When Sc3Al2GaN6 in P3m1 is calculated with GGA-PBEsol, the Δn (n$_e$ − n$_o$) is -0.016. We ran PET-OMat-S (machine-learned potential) on AuPdPt$_{10}$ in No. 12 and found that its Hill-averaged shear modulus G$_H$ is 41.33 GPa, its VRH-averaged elastic modulus E is 117.0 GPa, its highest Γ-point phonon frequency of the simulation cell is 191.4 1/cm, its mixing energy relative to Pt$_5$Pd and Pt$_5$Au in the Cmmm structure is 3.715 meV atom⁻¹, its ν$_{VRH}$ is 0.415 and its polycrystalline longitudinal sound velocity is 3.796 km s⁻¹. We ran GGA-PBEsol on CScTeY in No. 186 (same cell size and shape as YScCSe) and found that its electrical resistivity at 300 K is 30 μΩ-cm. We ran PET-OMAD-S (machine-learned potential) on Ag$_2$Lu in No. 139 and found that its average volume per atom is 20 Å^3/atom. When Cd$_3$HgMn$_2$Te$_6$ in No. 156 (same cell size and shape as Cd$_3$HgZn$_2$Te$_6$) is calculated with r²SCAN, the lowest zone-center optical phonon frequency (negative if imaginary) is 15.63 1/cm. When GaHf$_2$N in No. 194 is calculated with GGA-PBEsol, the second-order elastic constant C$_{33}$ is 269.5 GPa, the second-order elastic constant C$_{44}$ is 122.8 GPa, the ν$_{VRH}$ is 0.242, the polycrystalline longitudinal sound velocity is 5.087 km s⁻¹, the shear sound speed (polycrystalline) is 2.969 km s⁻¹ and the Debye temperature derived from elastic moduli is 396.4 K. When AlMoPt$_6$ in No. 123 is calculated with r²SCAN, the D(E) averaged from about 0.2 eV below to about 0.2 eV above E$_F$ is 0.744 states/eV per atom. We ran vdW-DF3-opt2 on GaInN$_4$Sc$_2$ in No. 160 and found that its calculated minimum direct energy gap is 1.416 eV.